Relaxed structures from a DFT study of monolayer WS2 on a polar monolayer of α-In2Se3; √7×√7 on 2×2 cells, rotated by 19°, the polar layer strained to fit

They can include metastable forms, forms that only their symmetry keeps from distorting, and reference structures, such as a clean host or a free molecule. Many lattices were held, and may come from another functional.

A free-standing sheet (2 In and 3 Se atoms), relaxed in r2SCAN+rVV10:
5
Lattice="3.6355 -2.0989 0 3.6355 2.0989 0 0 0 21" pbc="T T F"
Se 0 0 7.23
In 2.424 0 8.38
Se 2.424 0 10.897
In 4.847 0 12.53
Se 0 0 13.771

A free-standing sheet (2 In and 3 Se atoms), relaxed in rev-vdW-DF2:
5
Lattice="3.6319 -2.0969 0 3.6319 2.0969 0 0 0 21" pbc="T T F"
Se 0 0 7.172
In 2.421 0 8.365
Se 2.421 0 10.91
In 4.843 0 12.548
Se 0 0 13.828

A free-standing sheet (8 In, 14 S, 12 Se and 7 W atoms), loosely relaxed in rev-vdW-DF2:
41
Lattice="7.2638 -4.1937 0 7.2638 4.1937 0 0 0 28" pbc="T T F"
Se 8.475 -2.097 7.451
Se 4.843 0 7.459
Se 12.106 0.001 7.451
Se 8.474 2.097 7.451
In 10.895 -2.094 8.643
In 0 0 8.636
In 7.266 -0.001 8.643
In 10.894 2.095 8.643
Se 10.892 -2.093 11.192
Se 0 0 11.187
Se 7.269 0.001 11.192
Se 10.894 2.092 11.192
In 6.057 -2.103 12.819
In 2.414 0 12.819
In 9.685 0 12.835
In 6.057 2.103 12.819
Se 8.471 -2.099 14.119
Se 4.843 0 14.078
Se 12.11 -0.002 14.119
Se 8.474 2.101 14.119
S 6.912 -2.396 17.397
S 10.038 -1.798 17.397
S 1.733 -0.595 17.397
S 4.843 0 17.423
S 7.951 0.594 17.397
S 11.066 1.205 17.397
S 5.882 2.99 17.397
W 8.647 -2.993 18.974
W 3.457 -1.197 18.985
W 6.572 -0.601 18.985
W 9.685 0 18.974
W 12.796 0.597 18.974
W 4.498 1.798 18.985
W 7.612 2.396 18.974
S 6.917 -2.401 20.556
S 10.028 -1.795 20.556
S 1.726 -0.596 20.556
S 4.843 0 20.566
S 7.959 0.6 20.556
S 11.068 1.195 20.556
S 5.885 2.997 20.556

A free-standing sheet (8 In, 14 S, 12 Se and 7 W atoms), loosely relaxed in rev-vdW-DF2:
41
Lattice="7.2638 -4.1937 0 7.2638 4.1937 0 0 0 28" pbc="T T F"
Se 8.478 -2.097 7.448
Se 12.104 0.003 7.448
Se 8.473 2.094 7.448
Se 4.843 0 7.454
In 10.897 -2.094 8.639
In 0 0 8.635
In 7.265 -0.003 8.639
In 10.893 2.097 8.639
Se 10.89 -2.096 11.19
Se 0 0 11.182
Se 7.267 0.004 11.19
Se 10.897 2.092 11.19
In 6.061 -2.088 12.816
In 2.425 -0.011 12.816
In 9.685 0 12.832
In 6.042 2.1 12.816
Se 8.486 -2.116 14.103
Se 4.843 0 14.114
Se 12.117 0.019 14.103
Se 8.452 2.096 14.103
S 5.188 -1.801 17.395
S 8.301 -1.189 17.411
S 11.406 -0.604 17.411
S 0 0 17.392
S 3.11 0.602 17.395
S 6.23 1.199 17.395
S 9.348 1.793 17.411
W 6.918 -2.396 18.976
W 10.028 -1.799 18.985
W 1.73 -0.599 18.976
W 4.843 0 18.972
W 7.956 0.603 18.985
W 11.072 1.196 18.985
W 5.88 2.996 18.976
S 5.192 -1.794 20.556
S 8.298 -1.198 20.562
S 11.416 -0.602 20.562
S 0 0 20.553
S 3.114 0.595 20.556
S 6.222 1.2 20.556
S 9.341 1.801 20.562

A free-standing sheet (8 In, 14 S, 12 Se and 7 W atoms), loosely relaxed in rev-vdW-DF2:
41
Lattice="7.2638 -4.1937 0 7.2638 4.1937 0 0 0 28" pbc="T T F"
Se 8.474 -2.097 7.451
Se 4.843 0 7.458
Se 12.107 -0.001 7.451
Se 8.475 2.098 7.451
In 10.894 -2.095 8.643
In 0 0 8.637
In 7.266 0.001 8.643
In 10.895 2.095 8.643
Se 10.893 -2.093 11.192
Se 0 0 11.189
Se 7.268 0 11.192
Se 10.894 2.093 11.192
In 6.055 -2.104 12.819
In 2.414 0.002 12.819
In 9.685 0 12.833
In 6.058 2.102 12.819
Se 8.469 -2.097 14.118
Se 4.843 0 14.079
Se 12.109 -0.005 14.118
Se 8.477 2.102 14.118
S 6.911 -2.396 17.398
S 10.036 -1.798 17.397
S 1.734 -0.594 17.398
S 4.843 0 17.423
S 7.952 0.595 17.397
S 11.067 1.203 17.397
S 5.883 2.989 17.398
W 5.187 -1.798 18.985
W 8.302 -1.201 18.974
W 11.416 -0.597 18.974
W 0 0 18.974
W 3.113 0.601 18.985
W 6.228 1.197 18.985
W 9.337 1.798 18.974
S 6.92 -2.398 20.556
S 10.032 -1.792 20.556
S 1.726 -0.6 20.556
S 4.843 0 20.567
S 7.959 0.596 20.556
S 11.064 1.197 20.556
S 5.881 2.999 20.556

A free-standing sheet (8 In, 14 S, 12 Se and 7 W atoms), loosely relaxed in rev-vdW-DF2:
41
Lattice="7.2638 -4.1937 0 7.2638 4.1937 0 0 0 28" pbc="T T F"
Se 8.478 -2.097 7.448
Se 12.104 0.003 7.448
Se 8.473 2.093 7.448
Se 4.843 0 7.454
In 10.898 -2.094 8.64
In 0 0 8.635
In 7.265 -0.004 8.64
In 10.892 2.098 8.64
Se 10.89 -2.097 11.19
Se 0 0 11.182
Se 7.267 0.005 11.19
Se 10.898 2.092 11.19
In 6.063 -2.088 12.816
In 2.424 -0.013 12.816
In 9.685 0 12.832
In 6.041 2.101 12.816
Se 8.487 -2.117 14.102
Se 4.843 0 14.116
Se 12.117 0.021 14.102
Se 8.451 2.096 14.102
S 5.189 -1.801 17.395
S 8.302 -1.189 17.41
S 11.406 -0.603 17.41
S 0 0 17.389
S 3.11 0.6 17.395
S 6.228 1.201 17.395
S 9.347 1.792 17.41
W 8.645 -2.994 18.975
W 3.461 -1.197 18.978
W 6.57 -0.598 18.978
W 9.685 0 18.992
W 12.798 0.597 18.975
W 4.496 1.795 18.978
W 7.612 2.397 18.975
S 5.189 -1.799 20.555
S 8.296 -1.201 20.562
S 11.419 -0.602 20.562
S 0 0 20.553
S 3.111 0.6 20.555
S 6.228 1.2 20.555
S 9.34 1.803 20.562

A free-standing sheet (8 In, 14 S, 12 Se and 7 W atoms), loosely relaxed in rev-vdW-DF2:
41
Lattice="7.2638 -4.1937 0 7.2638 4.1937 0 0 0 28" pbc="T T F"
Se 4.843 0 7.441
Se 8.471 -2.097 7.453
Se 12.108 -0.003 7.453
Se 8.476 2.1 7.453
In 3.636 -2.095 8.636
In 0 0 8.646
In 7.26 0.003 8.636
In 3.631 2.092 8.636
Se 3.632 -2.088 11.186
Se 0 0 11.196
Se 7.257 -0.004 11.186
Se 3.639 2.093 11.186
In 6.043 -2.099 12.827
In 2.425 0.01 12.827
In 9.685 0 12.798
In 6.06 2.089 12.827
Se 8.468 -2.078 14.1
Se 4.843 0 14.124
Se 12.093 -0.015 14.1
Se 8.494 2.093 14.1
S 8.647 -3.005 17.41
S 3.455 -1.2 17.394
S 6.575 -0.601 17.394
S 9.685 0 17.392
S 12.806 0.604 17.41
S 4.497 1.801 17.394
S 7.602 2.401 17.41
W 6.921 -2.395 18.985
W 10.031 -1.798 18.975
W 1.729 -0.603 18.985
W 4.843 0 18.971
W 7.955 0.599 18.975
W 11.069 1.198 18.975
W 5.877 2.997 18.985
S 8.651 -2.996 20.562
S 3.463 -1.199 20.555
S 6.571 -0.595 20.555
S 9.685 0 20.553
S 12.796 0.602 20.562
S 4.493 1.794 20.555
S 7.608 2.393 20.562

A free-standing sheet (8 In, 14 S, 12 Se and 7 W atoms), relaxed in r2SCAN+rVV10:
41
Lattice="7.271 -4.1979 0 7.271 4.1979 0 0 0 27" pbc="T T F"
Se 8.479 -2.099 6.983
Se 4.847 0 6.971
Se 12.12 -0.003 6.983
Se 8.485 2.102 6.983
In 3.64 -2.098 8.124
In 0 0 8.133
In 7.268 0.003 8.124
In 3.634 2.095 8.124
Se 3.637 -2.092 10.644
Se 7.264 -0.002 10.644
Se 3.641 2.094 10.644
Se 0 0 10.654
In 6.05 -2.101 12.281
In 2.426 0.009 12.281
In 9.695 0 12.253
In 6.066 2.092 12.281
Se 8.476 -2.081 13.512
Se 4.847 0 13.534
Se 12.106 -0.015 13.512
Se 8.502 2.095 13.512
S 8.655 -3.008 16.906
S 3.46 -1.202 16.892
S 6.581 -0.6 16.892
S 9.695 0 16.887
S 12.819 0.604 16.906
S 4.5 1.802 16.892
S 7.609 2.404 16.906
W 5.194 -1.797 18.46
W 8.311 -1.201 18.458
W 11.426 -0.597 18.458
W 0 0 18.474
W 3.118 0.598 18.46
W 6.23 1.199 18.46
W 9.346 1.798 18.458
S 8.661 -2.996 20.03
S 3.461 -1.201 20.024
S 6.58 -0.6 20.024
S 9.695 0 20.021
S 12.806 0.603 20.03
S 4.501 1.801 20.024
S 7.617 2.393 20.03

A free-standing sheet (8 In, 14 S, 12 Se and 7 W atoms), loosely relaxed in rev-vdW-DF2:
41
Lattice="7.2638 -4.1937 0 7.2638 4.1937 0 0 0 28" pbc="T T F"
Se 6.051 -2.094 7.418
Se 2.425 0 7.418
Se 9.685 0 7.424
Se 6.051 2.093 7.418
In 3.632 -2.096 8.702
In 0 0 8.691
In 7.262 0 8.702
In 3.633 2.096 8.702
Se 8.47 -2.102 10.334
Se 4.843 0 10.348
Se 12.113 -0.001 10.334
Se 8.472 2.103 10.334
In 8.467 -2.105 12.879
In 4.843 0 12.896
In 12.117 -0.002 12.879
In 8.471 2.107 12.879
Se 9.685 0 14.04
Se 6.052 -2.101 14.09
Se 2.419 0.003 14.09
Se 6.057 2.097 14.09
S 8.644 -2.989 17.427
S 3.461 -1.203 17.426
S 6.575 -0.595 17.426
S 9.685 0 17.449
S 12.794 0.593 17.427
S 4.491 1.798 17.426
S 7.617 2.396 17.427
W 5.191 -1.798 19.004
W 8.3 -1.197 19.015
W 11.414 -0.601 19.015
W 0 0 19.005
W 3.111 0.598 19.004
W 6.226 1.2 19.004
W 9.341 1.798 19.015
S 8.647 -2.998 20.586
S 3.463 -1.197 20.586
S 6.568 -0.596 20.586
S 9.685 0 20.596
S 12.801 0.6 20.586
S 4.496 1.793 20.586
S 7.607 2.398 20.586

A free-standing sheet (8 In, 14 S, 12 Se and 7 W atoms), loosely relaxed in rev-vdW-DF2:
41
Lattice="7.2638 -4.1937 0 7.2638 4.1937 0 0 0 28" pbc="T T F"
Se 6.054 -2.101 7.42
Se 2.417 0.001 7.42
Se 9.685 0 7.417
Se 6.056 2.1 7.42
In 3.631 -2.097 8.696
In 0 0 8.705
In 7.265 0 8.696
In 3.632 2.098 8.696
Se 8.474 -2.092 10.342
Se 4.843 0 10.323
Se 12.103 -0.003 10.342
Se 8.479 2.095 10.342
In 8.469 -2.087 12.889
In 4.843 0 12.865
In 12.1 -0.01 12.889
In 8.486 2.097 12.889
Se 6.036 -2.094 14.07
Se 2.432 0.014 14.07
Se 9.685 0 14.102
Se 6.06 2.08 14.07
S 6.926 -2.401 17.436
S 10.03 -1.801 17.421
S 1.721 -0.604 17.436
S 4.843 0 17.419
S 7.952 0.602 17.421
S 11.072 1.2 17.421
S 5.88 3.005 17.436
W 8.65 -2.997 19.012
W 3.459 -1.198 19.003
W 6.572 -0.599 19.003
W 9.685 0 18.998
W 12.798 0.603 19.012
W 4.497 1.798 19.003
W 7.607 2.395 19.012
S 6.92 -2.393 20.589
S 10.034 -1.794 20.582
S 1.731 -0.602 20.589
S 4.843 0 20.58
S 7.957 0.595 20.582
S 11.064 1.199 20.582
S 5.876 2.996 20.589

A free-standing sheet (8 In, 14 S, 12 Se and 7 W atoms), loosely relaxed in rev-vdW-DF2:
41
Lattice="7.2638 -4.1937 0 7.2638 4.1937 0 0 0 28" pbc="T T F"
Se 6.054 -2.096 7.42
Se 2.421 -0.001 7.42
Se 9.685 0 7.416
Se 6.052 2.098 7.42
In 3.632 -2.097 8.698
In 0 0 8.7
In 7.264 0 8.698
In 3.631 2.097 8.698
Se 8.48 -2.096 10.335
Se 4.843 0 10.343
Se 12.103 0.004 10.335
Se 8.472 2.092 10.335
In 8.487 -2.099 12.881
In 4.843 0 12.89
In 12.102 0.012 12.881
In 8.466 2.087 12.881
Se 6.073 -2.096 14.073
Se 2.412 -0.017 14.073
Se 9.685 0 14.091
Se 6.043 2.113 14.073
S 5.18 -1.792 17.436
S 8.299 -1.201 17.422
S 11.418 -0.6 17.422
S 0 0 17.417
S 3.122 0.603 17.436
S 6.225 1.188 17.436
S 9.338 1.8 17.422
W 6.916 -2.397 19.003
W 10.031 -1.795 19.005
W 1.73 -0.597 19.003
W 4.843 0 19.019
W 7.957 0.598 19.005
W 11.066 1.197 19.005
W 5.882 2.994 19.003
S 5.188 -1.803 20.589
S 8.3 -1.2 20.583
S 11.416 -0.6 20.583
S 0 0 20.58
S 3.108 0.602 20.589
S 6.231 1.201 20.589
S 9.339 1.799 20.583

A free-standing sheet (8 In, 14 S, 12 Se and 7 W atoms), loosely relaxed in rev-vdW-DF2:
41
Lattice="7.2638 -4.1937 0 7.2638 4.1937 0 0 0 28" pbc="T T F"
Se 6.054 -2.096 7.42
Se 2.421 -0.001 7.42
Se 9.685 0 7.416
Se 6.052 2.098 7.42
In 3.632 -2.098 8.698
In 0 0 8.7
In 7.264 0 8.698
In 3.631 2.097 8.698
Se 8.479 -2.096 10.335
Se 4.843 0 10.342
Se 12.103 0.004 10.335
Se 8.473 2.092 10.335
In 8.487 -2.098 12.881
In 4.843 0 12.889
In 12.101 0.012 12.881
In 8.467 2.087 12.881
Se 6.072 -2.096 14.073
Se 2.413 -0.017 14.073
Se 9.685 0 14.091
Se 6.043 2.112 14.073
S 5.18 -1.793 17.436
S 8.298 -1.2 17.422
S 11.418 -0.602 17.422
S 0 0 17.419
S 3.121 0.604 17.436
S 6.226 1.189 17.436
S 9.34 1.801 17.422
W 8.648 -2.995 19.003
W 3.456 -1.196 19.012
W 6.572 -0.603 19.012
W 9.685 0 18.999
W 12.798 0.599 19.003
W 4.5 1.799 19.012
W 7.61 2.396 19.003
S 5.187 -1.801 20.589
S 8.306 -1.199 20.583
S 11.413 -0.595 20.583
S 0 0 20.581
S 3.111 0.602 20.589
S 6.23 1.198 20.589
S 9.336 1.794 20.583

A free-standing sheet (8 In, 14 S, 12 Se and 7 W atoms), loosely relaxed in rev-vdW-DF2:
41
Lattice="7.2638 -4.1937 0 7.2638 4.1937 0 0 0 28" pbc="T T F"
Se 6.051 -2.093 7.418
Se 2.426 0 7.418
Se 9.685 0 7.424
Se 6.051 2.093 7.418
In 3.632 -2.096 8.702
In 0 0 8.69
In 7.262 0 8.702
In 3.633 2.096 8.702
Se 8.471 -2.103 10.334
Se 4.843 0 10.35
Se 12.113 0 10.334
Se 8.471 2.103 10.334
In 8.468 -2.106 12.878
In 4.843 0 12.898
In 12.117 -0.001 12.878
In 8.47 2.107 12.878
Se 9.685 0 14.038
Se 6.054 -2.101 14.091
Se 2.418 0.002 14.091
Se 6.056 2.099 14.091
S 8.645 -2.99 17.426
S 3.462 -1.205 17.427
S 6.576 -0.593 17.427
S 9.685 0 17.449
S 12.795 0.595 17.426
S 4.49 1.798 17.427
S 7.615 2.396 17.426
W 6.916 -2.396 19.004
W 10.029 -1.798 19.015
W 1.731 -0.598 19.004
W 4.843 0 19.004
W 7.956 0.601 19.015
W 11.07 1.197 19.015
W 5.881 2.993 19.004
S 8.643 -2.997 20.586
S 3.46 -1.195 20.586
S 6.569 -0.6 20.586
S 9.685 0 20.596
S 12.802 0.596 20.586
S 4.499 1.795 20.586
S 7.611 2.401 20.586

A free-standing sheet (8 In, 14 S, 12 Se and 7 W atoms), relaxed in r2SCAN+rVV10:
41
Lattice="7.271 -4.1979 0 7.271 4.1979 0 0 0 27" pbc="T T F"
Se 6.06 -2.103 6.951
Se 2.42 0.002 6.951
Se 9.695 0 6.95
Se 6.062 2.101 6.951
In 3.635 -2.099 8.19
In 0 0 8.197
In 7.271 -0.001 8.19
In 3.636 2.099 8.19
Se 8.481 -2.095 9.83
Se 4.847 0 9.811
Se 12.115 -0.003 9.83
Se 8.487 2.098 9.83
In 8.476 -2.09 12.348
In 4.847 0 12.325
In 12.113 -0.01 12.348
In 8.494 2.1 12.348
Se 6.042 -2.097 13.483
Se 2.434 0.014 13.483
Se 9.695 0 13.512
Se 6.066 2.083 13.483
S 6.933 -2.404 16.931
S 10.042 -1.802 16.917
S 1.722 -0.604 16.931
S 4.847 0 16.912
S 7.96 0.6 16.917
S 11.082 1.202 16.917
S 5.887 3.008 16.931
W 5.196 -1.798 18.484
W 8.312 -1.199 18.486
W 11.424 -0.598 18.486
W 0 0 18.5
W 3.116 0.598 18.484
W 6.231 1.201 18.484
W 9.348 1.797 18.486
S 10.041 -1.801 20.049
S 4.847 0 20.047
S 7.962 0.6 20.049
S 11.081 1.201 20.049
S 6.925 -2.394 20.056
S 1.736 -0.603 20.056
S 5.881 2.996 20.056

A free-standing sheet (8 In, 14 S, 12 Se and 7 W atoms), relaxed in rev-vdW-DF2:
41
Lattice="7.2638 -4.1937 0 7.2638 4.1937 0 0 0 28" pbc="T T F"
Se 4.843 0 7.448
Se 8.467 -2.096 7.464
Se 12.109 -0.007 7.464
Se 8.479 2.103 7.464
In 3.642 -2.097 8.645
In 7.259 0.009 8.645
In 3.627 2.089 8.645
In 0 0 8.659
Se 3.633 -2.086 11.194
Se 0 0 11.21
Se 7.254 -0.004 11.194
Se 3.641 2.09 11.194
In 6.038 -2.104 12.841
In 2.423 0.017 12.841
In 9.685 0 12.795
In 6.067 2.087 12.841
Se 8.463 -2.069 14.109
Se 4.843 0 14.137
Se 12.088 -0.023 14.109
Se 8.504 2.093 14.109
S 8.647 -3.006 17.401
S 3.456 -1.201 17.385
S 6.576 -0.6 17.385
S 9.685 0 17.38
S 12.807 0.603 17.401
S 4.496 1.801 17.385
S 7.601 2.402 17.401
W 5.189 -1.795 18.968
W 8.304 -1.2 18.966
W 11.415 -0.596 18.966
W 0 0 18.983
W 3.115 0.598 18.968
W 6.224 1.197 18.968
W 9.337 1.796 18.966
S 3.457 -1.2 20.545
S 6.574 -0.6 20.545
S 9.685 0 20.543
S 4.496 1.799 20.545
S 8.653 -2.993 20.553
S 12.793 0.603 20.553
S 7.609 2.39 20.553

A free-standing sheet (8 In, 14 S, 12 Se and 7 W atoms), relaxed in rev-vdW-DF2:
41
Lattice="7.2638 -4.1937 0 7.2638 4.1937 0 0 0 28" pbc="T T F"
Se 6.054 -2.101 7.42
Se 2.417 0.001 7.42
Se 9.685 0 7.418
Se 6.056 2.1 7.42
In 3.631 -2.097 8.697
In 0 0 8.706
In 7.264 0 8.697
In 3.632 2.098 8.697
Se 8.473 -2.092 10.343
Se 4.843 0 10.321
Se 12.103 -0.004 10.343
Se 8.479 2.095 10.343
In 8.468 -2.087 12.89
In 4.843 0 12.863
In 12.101 -0.011 12.89
In 8.486 2.097 12.89
Se 6.034 -2.094 14.07
Se 2.433 0.015 14.07
Se 9.685 0 14.104
Se 6.06 2.079 14.07
S 6.926 -2.402 17.436
S 10.032 -1.801 17.421
S 1.72 -0.603 17.436
S 4.843 0 17.417
S 7.952 0.6 17.421
S 11.071 1.201 17.421
S 5.881 3.005 17.436
W 5.191 -1.796 19.002
W 8.304 -1.197 19.005
W 11.413 -0.598 19.005
W 0 0 19.019
W 3.113 0.597 19.002
W 6.224 1.2 19.002
W 9.339 1.795 19.005
S 6.918 -2.391 20.589
S 10.031 -1.799 20.582
S 1.734 -0.602 20.589
S 4.843 0 20.58
S 7.954 0.6 20.582
S 11.07 1.2 20.582
S 5.875 2.993 20.589

A free-standing sheet (2 In and 3 Se atoms), relaxed in optB86b-vdW:
5
Lattice="3.6298 -2.0957 0 3.6298 2.0957 0 0 0 21" pbc="T T F"
Se 0 0 7.176
In 2.42 0 8.368
Se 2.42 0 10.91
In 4.84 0 12.546
Se 0 0 13.824

A free-standing sheet (8 In, 14 S, 12 Se and 7 W atoms), relaxed in optB86b-vdW:
41
Lattice="7.2597 -4.1914 0 7.2597 4.1914 0 0 0 28" pbc="T T F"
Se 4.84 0 7.449
Se 8.462 -2.095 7.464
Se 12.102 -0.007 7.464
Se 8.474 2.102 7.464
In 3.639 -2.096 8.645
In 7.255 0.008 8.645
In 3.625 2.088 8.645
In 0 0 8.659
Se 3.631 -2.085 11.191
Se 0 0 11.207
Se 7.25 -0.004 11.191
Se 3.638 2.089 11.191
In 6.035 -2.102 12.836
In 2.422 0.016 12.836
In 9.68 0 12.79
In 6.063 2.086 12.836
Se 8.459 -2.069 14.102
Se 4.84 0 14.129
Se 12.082 -0.023 14.102
Se 8.498 2.092 14.102
S 8.642 -3.004 17.4
S 3.454 -1.2 17.383
S 6.572 -0.6 17.383
S 9.68 0 17.378
S 12.8 0.603 17.4
S 4.493 1.8 17.383
S 7.597 2.401 17.4
W 5.186 -1.794 18.967
W 8.299 -1.199 18.965
W 11.409 -0.596 18.965
W 0 0 18.982
W 3.113 0.597 18.967
W 6.22 1.196 18.967
W 9.331 1.795 18.965
S 3.456 -1.199 20.545
S 6.57 -0.599 20.545
S 9.68 0 20.542
S 4.494 1.798 20.545
S 8.648 -2.991 20.552
S 12.786 0.602 20.552
S 7.605 2.389 20.552

A free-standing sheet (8 In, 14 S, 12 Se and 7 W atoms), relaxed in optB86b-vdW:
41
Lattice="7.2597 -4.1914 0 7.2597 4.1914 0 0 0 28" pbc="T T F"
Se 6.051 -2.1 7.422
Se 2.416 0.001 7.422
Se 9.68 0 7.42
Se 6.053 2.099 7.422
In 3.629 -2.096 8.697
In 0 0 8.707
In 7.26 0 8.697
In 3.63 2.096 8.697
Se 8.468 -2.091 10.341
Se 4.84 0 10.32
Se 12.096 -0.004 10.341
Se 8.475 2.094 10.341
In 8.463 -2.086 12.885
In 4.84 0 12.859
In 12.094 -0.011 12.885
In 8.482 2.096 12.885
Se 6.031 -2.093 14.064
Se 2.432 0.015 14.064
Se 9.68 0 14.097
Se 6.056 2.078 14.064
S 6.922 -2.401 17.433
S 10.026 -1.8 17.418
S 1.719 -0.603 17.433
S 4.84 0 17.413
S 7.948 0.599 17.418
S 11.065 1.2 17.418
S 5.878 3.004 17.433
W 5.188 -1.795 19
W 8.299 -1.197 19.002
W 11.406 -0.597 19.002
W 0 0 19.017
W 3.111 0.596 19
W 6.221 1.199 19
W 9.334 1.794 19.002
S 6.915 -2.389 20.587
S 10.026 -1.798 20.58
S 1.733 -0.602 20.587
S 4.84 0 20.578
S 7.949 0.599 20.58
S 11.064 1.199 20.58
S 5.872 2.991 20.587
